Computed values

compound, symmetry, method, ⟨ε_2^inter⟩ (800–2500 nm)
Sr2InSbP, "P21/m, No. 11", r2SCAN+rVV10, 3.8